When an O atom (bonded to 3 Ga at 1.86 to 2.24 Å) in amorphous In-Ga oxide (In:Ga = 1:5) (defect-free, quenched sample 8) is calculated with HSE06 on r2SCAN geometries (remark: such values missed their lab check; a learned potential made the glass), the ¹⁷O C_Q is 5.95 MHz.
When an O atom (bonded to 2 In and 2 Zn at 2.03 to 2.26 Å) in a-In-Zn-O (cation ratio In:Zn = 1:2) (melt-quench model no. 3, without defects) is calculated with HSE06 on r2SCAN geometries (remark: such values missed their lab check; a learned potential made the glass; the sign means little, as η is near 1), the ¹⁷O C_Q is -1.88 MHz.
We ran LAK on r2SCAN geometries on an O atom (bonded to 2 Ga and 1 Zn; 3.28 Å from the defect) at interstitial H (charge -1; as H on metal; nearest metals Zn at 1.6 Å, In at 1.9 Å, Zn at 2.5 Å, Ga at 3.5 Å and Ga at 3.5 Å) in amorphous form of InGaZnO4 (remark: such values missed their lab check; a learned potential made the glass; usually not the lowest form at this charge) and found that its ¹⁷O C_Q is 3.19 MHz.
When an O atom (bonded to 4 In; 2.88 Å from the defect) at an O vacancy (charge +2; the missing O was bonded to 2 In and 2 Zn; nearest metals Zn at 2.2 Å, In at 2.3 Å, In at 2.5 Å, Zn at 2.5 Å and In at 3.4 Å) in amorphous In-Ga-Zn oxide (In:Ga:Zn = 10:1:1) is calculated with HSE06 on r2SCAN geometries (remark: such values missed their lab check; a learned potential made the glass), the ¹⁷O C_Q is 2.46 MHz.
When an O atom (bonded to 1 In and 2 Ga; 3.15 Å from the defect) at an O vacancy (charge +2; the missing O was bonded to 1 In and 2 Ga; nearest metals In at 2.1 Å, Ga at 2.2 Å, Ga at 2.4 Å, Ga at 3.0 Å and Ga at 3.7 Å) in amorphous In-Ga oxide (In:Ga = 1:2) is calculated with LAK on r2SCAN geometries (remark: such values missed their lab check; a learned potential made the glass; includes a lasting rearrangement of the glass), the ¹⁷O C_Q is 4.58 MHz.
When an O atom (bonded to 3 In and 1 Ga; 2.92 Å from the defect) at interstitial H (charge -1; as H on metal; nearest metals In at 1.8 Å, Ga at 1.9 Å, Ga at 2.7 Å, Ga at 3.2 Å and In at 3.2 Å) in a-InGaZnO (In:Ga:Zn = 2:1:1) is calculated with HSE06 on r2SCAN geometries (remark: such values missed their lab check; a learned potential made the glass; the structure isn't a minimum in HSE06; usually not the lowest form at this charge; includes a lasting rearrangement of the glass; the sign means little, as η is near 1), the ¹⁷O C_Q is 1.26 MHz.
When an O atom (bonded to 1 Ga and 3 Zn; 3.18 Å from the defect) at interstitial H (charge -1; as H on metal; nearest metals Zn at 1.6 Å, Zn at 1.7 Å, Ga at 3.3 Å, Zn at 3.4 Å and Zn at 3.5 Å) in amorphous Ga-Zn oxide (Ga:Zn = 1:5) is calculated with LAK on r2SCAN geometries (remark: such values missed their lab check; a learned potential made the glass; usually not the lowest form at this charge; includes a lasting rearrangement of the glass), the ¹⁷O C_Q is 2.86 MHz.
We ran LAK on r2SCAN geometries on an O atom (bonded to 4 Zn; 2.97 Å from the defect) at interstitial H (charge -1; as H on metal; nearest metals Zn at 1.6 Å, Zn at 1.7 Å, Ga at 2.7 Å, Zn at 3.0 Å and Ga at 3.5 Å) in amorphous Ga-Zn oxide (Ga:Zn = 1:2) (remark: such values missed their lab check; a learned potential made the glass; usually not the lowest form at this charge; includes a lasting rearrangement of the glass) and found that its ¹⁷O C_Q is -1.77 MHz.
When an O atom (bonded to 3 In and 1 Ga; 3.48 Å from the defect) at interstitial H (charge -1; as H on metal; nearest metals In at 1.8 Å, In at 2.0 Å, Ga at 2.7 Å, In at 3.5 Å and In at 3.6 Å) in a-In-Ga-O (cation ratio In:Ga = 2:1) is calculated with LAK on r2SCAN geometries (remark: such values missed their lab check; a learned potential made the glass; usually not the lowest form at this charge; includes a lasting rearrangement of the glass), the ¹⁷O C_Q is 2.86 MHz.
We ran HSE06 on r2SCAN geometries on an O atom (bonded to 2 Ga and 1 Zn at 1.85 to 1.99 Å) in a-Ga-Zn-O (cation ratio Ga:Zn = 5:1) (melt-quench model no. 3, without defects) (remark: such values missed their lab check; a learned potential made the glass) and found that its ¹⁷O C_Q is 5.19 MHz.
When an O atom (bonded to 3 Ga and 1 Zn at 1.85 to 2.34 Å) in amorphous Ga-Zn oxide (Ga:Zn = 2:1) (defect-free, quenched sample 5) is calculated with HSE06 on r2SCAN geometries (remark: such values missed their lab check; a learned potential made the glass), the ¹⁷O C_Q is 3.43 MHz.
When an O atom (bonded to 2 In, 1 Ga and 1 Zn at 1.93 to 2.20 Å) in a-InGaZnO (In:Ga:Zn = 1:3:2) (melt-quench model no. 8, without defects) is calculated with r²SCAN (remark: such values missed their lab check; a learned potential made the glass), the ¹⁷O C_Q is 2.62 MHz and the asymmetry parameter η of the electric field gradient tensor is 0.63.
When an O atom (bonded to 1 In and 2 Ga; 2.54 Å from the defect) at interstitial H (charge -1; as a hydroxyl; nearest metals Ga at 2.5 Å, In at 2.7 Å, Ga at 2.9 Å, In at 2.9 Å and Ga at 3.1 Å) in a-InGaZnO (In:Ga:Zn = 2:3:1) is calculated with HSE06 on r2SCAN geometries (remark: such values missed their lab check; a learned potential made the glass; metals trap two of the electrons, and in HSE06 such forms are almost never as stable as charge +1), the ¹⁷O C_Q is 4.47 MHz.
When an O atom (bonded to 2 In and 1 Ga; 3.23 Å from the defect) at interstitial H (charge -1; as H on metal; nearest metals In at 1.8 Å, In at 1.9 Å, Ga at 2.8 Å, In at 3.1 Å and In at 3.4 Å) in a-In-Ga-O (cation ratio In:Ga = 3:1) is calculated with HSE06 on r2SCAN geometries (remark: such values missed their lab check; a learned potential made the glass; usually not the lowest form at this charge), the ¹⁷O C_Q is 5.22 MHz.
When an O atom (bonded to 4 Zn; 3.81 Å from the defect) at an O vacancy holding two H (charge 0; as two H on metals; the missing O was bonded to 1 In and 3 Zn; nearest metals In at 2.0 Å, Zn at 2.1 Å, Zn at 2.1 Å, Zn at 2.3 Å and In at 3.3 Å) in amorphous In-Zn oxide (In:Zn = 1:3) is calculated with HSE06 on r2SCAN geometries (remark: such values missed their lab check; a learned potential made the glass), the ¹⁷O C_Q is 1.62 MHz.
We ran LAK on r2SCAN geometries on an O atom (bonded to 4 Zn; 2.86 Å from the defect) at an O vacancy holding one H (charge -1; as H on metal; the missing O was bonded to 1 In and 2 Zn; nearest metals Zn at 1.6 Å, Zn at 1.8 Å, In at 1.8 Å, Zn at 2.8 Å and In at 2.9 Å) in a-InGaZnO (In:Ga:Zn = 1:1:4) (remark: such values missed their lab check; a learned potential made the glass; metals trap two of the electrons, and in HSE06 such forms are almost never as stable as charge +1) and found that its ¹⁷O C_Q is -2.85 MHz.
We ran r²SCAN on an O atom (neighbours Ga at 1.85 Å (which has 4 O), Ga at 1.92 Å (5 O), Ga at 1.95 Å (4 O); 3.72 Å from the defect) at interstitial H (charge -1; as H on metal; nearest metals In at 1.9 Å, Ga at 1.9 Å, Zn at 2.6 Å, Ga at 2.8 Å and Zn at 3.1 Å) in a-InGaZnO (In:Ga:Zn = 1:4:1) (remark: such values missed their lab check; a learned potential made the glass; usually not the lowest form at this charge; includes a lasting rearrangement of the glass) and found that its ¹⁷O C_Q is 3.55 MHz and its asymmetry parameter η of the electric field gradient tensor is 0.06.
We ran r²SCAN on an O atom (bonded to 3 In and 1 Zn at 1.95 to 2.29 Å) in a-InGaZnO (In:Ga:Zn = 1:1:2) (melt-quench model no. 7, without defects) (remark: such values missed their lab check; a learned potential made the glass) and found that its ¹⁷O C_Q is 1.97 MHz and its asymmetry parameter η of the electric field gradient tensor is 0.20.
When an O atom (of a hydroxyl; neighbours Zn at 2.06 Å (which has 5 O), Zn at 2.08 Å (4 O), Ga at 2.09 Å (5 O); H at 0.974 Å; 0.97 Å from the defect) at interstitial H (charge -1; as a hydroxyl; nearest metals Zn at 2.5 Å, Ga at 2.6 Å, Ga at 2.6 Å, Zn at 2.7 Å and Zn at 2.9 Å) in a-Ga-Zn-O (cation ratio Ga:Zn = 1:1) is calculated with LAK on r2SCAN geometries (remark: such values missed their lab check; a learned potential made the glass; metals trap two of the electrons), the ¹⁷O C_Q is -6.02 MHz and the asymmetry parameter η of the electric field gradient tensor is 0.52.
We ran r²SCAN on an O atom (bonded to 2 In and 1 Zn; 3.26 Å from the defect) at an O vacancy (charge 0; the missing O was bonded to 3 In; nearest metals In at 1.9 Å, In at 2.0 Å, In at 2.6 Å, Ga at 2.7 Å and Ga at 3.2 Å) in amorphous In-Ga-Zn oxide (In:Ga:Zn = 2:1:3) (remark: such values missed their lab check; a learned potential made the glass) and found that its ¹⁷O C_Q is 3.08 MHz and its asymmetry parameter η of the electric field gradient tensor is 0.81.
We ran HSE06 on r2SCAN geometries on an O atom (bonded to 1 Ga and 3 Zn at 1.90 to 2.04 Å) in a-InGaZnO (In:Ga:Zn = 5:1:6) (melt-quench model no. 5, without defects) (remark: such values missed their lab check; a learned potential made the glass) and found that its ¹⁷O C_Q is -2.58 MHz.
We ran HSE06 on r2SCAN geometries on an O atom (bonded to 2 In and 2 Ga; 2.75 Å from the defect) at an O vacancy holding two H (charge +2; as one H on metal and a hydroxyl; the missing O was bonded to 2 In and 1 Ga; nearest metals Ga at 1.8 Å, In at 2.3 Å, In at 2.9 Å, In at 3.7 Å and Ga at 3.7 Å) in a-In-Ga-O (cation ratio In:Ga = 1:1) (remark: such values missed their lab check; a learned potential made the glass) and found that its ¹⁷O C_Q is -3.09 MHz.
We ran LAK on r2SCAN geometries on an O atom (bonded to 2 In and 2 Zn; 3.18 Å from the defect) at an O vacancy holding two H (charge +2; as one H on metal and a hydroxyl; the missing O was bonded to 2 In and 2 Zn; nearest metals Zn at 2.2 Å, In at 2.2 Å, Zn at 2.3 Å, In at 2.6 Å and In at 2.9 Å) in a-In-Zn-O (cation ratio In:Zn = 2:1) (remark: such values missed their lab check; a learned potential made the glass; includes a lasting rearrangement of the glass) and found that its ¹⁷O C_Q is 1.46 MHz.
When an O atom (bonded to 3 In; 2.94 Å from the defect) at an O vacancy with one H 3.4 Å away (charge -1; as H on metal; the missing O was bonded to 1 In, 1 Ga and 2 Zn; the metals nearest to the vacant site are In at 1.4 Å, In at 2.1 Å, In at 2.1 Å, Zn at 3.0 Å and Ga at 3.4 Å) in a-InGaZnO (In:Ga:Zn = 4:2:3) is calculated with r²SCAN (remark: such values missed their lab check; a learned potential made the glass; metals trap two of the electrons, and in HSE06 such forms are almost never as stable as charge +1), the ¹⁷O C_Q is 4.48 MHz and the asymmetry parameter η of the electric field gradient tensor is 0.29.